GaP (gallium phosphide) (F-43m) (fully relaxed (111)[-1-12] shear deformation) was studied in r²SCAN, where its distance between the Ga-P neighbours that the load stretches most (at 17.5% shear strain) equals 2.402 Å, its distance between the Ga-P neighbours that the load stretches most (at 21% shear strain) equals 2.425 Å, its distance between the Ga-P neighbours that the load stretches most (at 24.5% shear strain) equals 2.457 Å, its distance between the Ga-P neighbours that the load stretches most (at 28% shear strain) equals 2.496 Å, its distance between the Ga-P neighbours that the load stretches most (at 30.2% shear strain) equals 2.526 Å and its distance between the Ga-P neighbours that the load stretches most (at 31.5% shear strain) equals 2.545 Å.